First-principles data

r2SCAN + transition-state theory with a kT/h prefactor gives a Si dangling bond (backed by two Si and one Ge, a centre of the Pb family) near the interface of SiO2 on Si0.75Ge0.25(001) strained to Si (0.9 Å into the Si0.75Ge0.25 from interface 1, total charge +1, reaction: Si-H → H in one of that atom's back bonds) (remark: one path at one site in one model; a carrier stays in the bands, so the reacting atoms have another charge; the same calculation in HSE06 missed its lab check) a log10(k_f/s⁻¹) with zero-point energy correction at 125 °C of -7.8 and a log10(k_f/s⁻¹) with zero-point energy correction at 400 °C of 0.9.
r2SCAN+rVV10 + transition-state theory with a kT/h prefactor predicts that unsaturated three-coordinated C with three C back-bonds close to the interface of SiO2 on diamond(111) (0.7 Å into the diamond from interface 1, total charge 0, reaction: C• + H2 → C-H + H) (remark: one path at one site in one model; not checked against measurements) has a log10(k_f/s⁻¹) with zero-point energy correction at 125 °C of 6.8 and a log10(k_f/s⁻¹) with zero-point energy correction at 400 °C of 9.5.
HISS + transition-state theory with a kT/h prefactor gives an N vacancy near the heterointerface of Al0.25Ga0.75N grown pseudomorphically on GaN(0001) (6.2 Å into the GaN from interface 2, the N face, (000-1), of GaN against Al0.25Ga0.75N, total charge +2, reaction: H in the N vacancy → the vacancy + H on a nearby anion) (remark: one path at one site in one model; not checked against measurements) a log10(k_f/s⁻¹) with zero-point energy correction at 125 °C of -21.0 and a log10(k_f/s⁻¹) with zero-point energy correction at 400 °C of -6.9.
HISS + transition-state theory with a kT/h prefactor gives an N dangling bond (backed by two Ga and one Al) near the interface of Si3N4 on the polar faces of Al0.25Ga0.75N (0.8 Å into the Al0.25Ga0.75N from interface 2, the N face, (000-1), of Al0.25Ga0.75N against Si3N4, total charge 0, reaction: N-H + H′2 → N-H′ + HH′) (remark: one path at one site in one model; more than one step, with one saddle converged; not checked against measurements) a log10(k_f/s⁻¹) with zero-point energy correction at 125 °C of -12.8, a log10(k_f/s⁻¹) with zero-point energy correction at 400 °C of -2.1, a log10 of the ZPE-corrected reverse rate constant in s⁻¹ at 125 °C of -12.8 and a log10 of the ZPE-corrected reverse rate constant in s⁻¹ at 400 °C of -2.1.
HSE06 + transition-state theory with a kT/h prefactor gives a near-interface V_O at Si(001)/SiO2, interface model 3 (0.9 Å into the Si from interface 1, total charge 0, reaction: Si-Si + H2O → Si-OH + H-Si) (remark: one path at one site in one model; the bonds that change differ from those named; the reactants have a lower arrangement; not checked against measurements) a log10(k_f/s⁻¹) with zero-point energy correction at 125 °C of 9.6 and a log10(k_f/s⁻¹) with zero-point energy correction at 400 °C of 11.2.
HSE06 + transition-state theory with a kT/h prefactor predicts that an O vacancy near the interface of orthorhombic Hf0.5Zr0.5O2(100) on amorphous Al2O3 (0.8 Å into the orthorhombic Hf0.5Zr0.5O2 from interface 1, total charge +1, reaction: H in the O vacancy → the vacancy + H on a nearby anion) (remark: one path at one site in one model; a higher saddle may be missing; not checked against measurements) has a log10(k_f/s⁻¹) with zero-point energy correction at 125 °C of -34.8 and a log10(k_f/s⁻¹) with zero-point energy correction at 400 °C of -15.1.
HISS + transition-state theory with a kT/h prefactor predicts that a regular O site near the amorphous Al2O3/SnO(001) interface (2.7 Å into the amorphous Al2O3 from interface 1, total charge +1, reaction: O-H → H on another O, sought towards the channel's middle) (remark: one path at one site in one model; not checked against measurements) has a log10(k_f/s⁻¹) with zero-point energy correction at 125 °C of 3.8, a log10(k_f/s⁻¹) with zero-point energy correction at 400 °C of 7.7, a log10 of the ZPE-corrected reverse rate constant in s⁻¹ at 125 °C of -15.2 and a log10 of the ZPE-corrected reverse rate constant in s⁻¹ at 400 °C of -3.5.
r2SCAN+rVV10 + transition-state theory with a kT/h prefactor predicts that the •Si≡Si_2O defect in the near-interface region of HfO2/SiO2 on (001)-oriented Si (structural model 2) (0.5 Å into the Si from interface 1, the upper (001) face of Si against SiO2, total charge 0, reaction: Si• + H2O → Si-OH + H) (remark: one path at one site in one model; the released atom ends up bonded, not free; not checked against measurements) has a log10(k_f/s⁻¹) with zero-point energy correction at 125 °C of 10.8, a log10(k_f/s⁻¹) with zero-point energy correction at 400 °C of 11.9, a log10 of the ZPE-corrected reverse rate constant in s⁻¹ at 125 °C of -11.6 and a log10 of the ZPE-corrected reverse rate constant in s⁻¹ at 400 °C of -1.4.
HISS + transition-state theory with a kT/h prefactor predicts that an O vacancy near the interface of SiO2 on polar Al0.25Ga0.75N surfaces (5.9 Å into the amorphous SiO2 from interface 1, the metal face, (0001), of Al0.25Ga0.75N against SiO2, total charge +1, reaction: among the atoms of Si-H-Si, a step that breaks O-Si and Si-H and forms Ga-O and O-H) (remark: one path at one site in one model; a more direct path may be much lower; may include a change elsewhere in the stack; more than one step, with one saddle converged; not checked against measurements) has a log10(k_f/s⁻¹) with zero-point energy correction at 125 °C of -34.6, a log10(k_f/s⁻¹) with zero-point energy correction at 400 °C of -15.0, a log10 of the ZPE-corrected reverse rate constant in s⁻¹ at 125 °C of 7.5 and a log10 of the ZPE-corrected reverse rate constant in s⁻¹ at 400 °C of 9.9.
HSE06 + transition-state theory with a kT/h prefactor predicts that a Si dangling bond (backed by three Si) near the interface of Al2O3 on Si(001) (0.5 Å into the Si from interface 2, the lower (001) face of Si against Al2O3, total charge 0, reaction: Si-H + HF → Si-F + H2) (remark: one path at one site in one model; not checked against measurements) has a log10(k_f/s⁻¹) with zero-point energy correction at 125 °C of -3.3, a log10(k_f/s⁻¹) with zero-point energy correction at 400 °C of 3.5, a log10 of the ZPE-corrected reverse rate constant in s⁻¹ at 125 °C of -10.9 and a log10 of the ZPE-corrected reverse rate constant in s⁻¹ at 400 °C of -0.9.
HSE06 + transition-state theory with a kT/h prefactor predicts that an N DB with three Ga back bonds near the HfO2/(0001) GaN interface (1.2 Å into the GaN from interface 2, the N face, (000-1), of GaN against HfO2, total charge 0, reaction: N-H → bare N + H on a nearby anion) (remark: one path at one site in one model; not checked against measurements) has a log10(k_f/s⁻¹) with zero-point energy correction at 125 °C of -10.9, a log10(k_f/s⁻¹) with zero-point energy correction at 400 °C of -0.9, a log10 of the ZPE-corrected reverse rate constant in s⁻¹ at 125 °C of 8.7 and a log10 of the ZPE-corrected reverse rate constant in s⁻¹ at 400 °C of 10.6.
RPBE + transition-state theory with a kT/h prefactor gives an O vacancy near the interface of Al2O3 on In-terminated InP(001) (0.1 Å into the amorphous Al2O3 from interface 1, the upper cation-terminated (001) face of InP against Al2O3, total charge 0, reaction: the O vacancy + H2 → 2 H on its cations) (remark: one path at one site in one model; not checked against measurements) a log10(k_f/s⁻¹) with zero-point energy correction at 125 °C of 2.1 and a log10(k_f/s⁻¹) with zero-point energy correction at 400 °C of 6.8.
HISS + transition-state theory with a kT/h prefactor predicts that an S vacancy near the interface of amorphous SiO2 on monolayer MoS2 (1.5 Å into the monolayer MoS2 from interface 2, total charge +1, reaction: H in the S vacancy → the vacancy + H on a nearby anion) (remark: one path at one site in one model; may include a change elsewhere in the stack; not checked against measurements) has a log10(k_f/s⁻¹) with zero-point energy correction at 125 °C of -9.4, a log10(k_f/s⁻¹) with zero-point energy correction at 400 °C of -0.1, a log10 of the ZPE-corrected reverse rate constant in s⁻¹ at 125 °C of -0.9 and a log10 of the ZPE-corrected reverse rate constant in s⁻¹ at 400 °C of 5.0.
r2SCAN + transition-state theory with a kT/h prefactor predicts that near-interfacial nitrogen vacancy in the Al2SiO5/GaN(0001) system (0.8 Å into the GaN from interface 2, the N face, (000-1), of GaN against Al2SiO5, total charge +2, reaction: H in the N vacancy → the vacancy + H on a nearby anion) (remark: one path at one site in one model; may include a change elsewhere in the stack; not checked against measurements) has a log10(k_f/s⁻¹) with zero-point energy correction at 125 °C of -13.3, a log10(k_f/s⁻¹) with zero-point energy correction at 400 °C of -2.4, a log10 of the ZPE-corrected reverse rate constant in s⁻¹ at 125 °C of 10.6 and a log10 of the ZPE-corrected reverse rate constant in s⁻¹ at 400 °C of 11.8.
r2SCAN+rVV10 + transition-state theory with a kT/h prefactor gives an unsaturated bond on a Ge atom bonded to three O atoms, close to the interface of GeO2 on Ge(001) (3.7 Å into the amorphous GeO2 from interface 2, total charge 0, reaction: Ge-Cl + H2O → Ge-OH + HCl) (remark: one path at one site in one model; an end point may not be fully relaxed; not checked against measurements) a log10(k_f/s⁻¹) with zero-point energy correction at 125 °C of 6.3, a log10(k_f/s⁻¹) with zero-point energy correction at 400 °C of 9.2, a log10 of the ZPE-corrected reverse rate constant in s⁻¹ at 125 °C of 1.9 and a log10 of the ZPE-corrected reverse rate constant in s⁻¹ at 400 °C of 6.6.
HSE06 + transition-state theory with a kT/h prefactor gives a normal near-interface Hf-O bond in the o-HfO2(100) on a-SiO2 system (0.6 Å into the orthorhombic HfO2 from interface 1, total charge 0, reaction: Hf-O + H2 → Hf-H + H-O) (remark: one path at one site in one model; not checked against measurements) a log10(k_f/s⁻¹) with zero-point energy correction at 125 °C of -8.2, a log10(k_f/s⁻¹) with zero-point energy correction at 400 °C of 0.7, a log10 of the ZPE-corrected reverse rate constant in s⁻¹ at 125 °C of 3.0 and a log10 of the ZPE-corrected reverse rate constant in s⁻¹ at 400 °C of 7.3.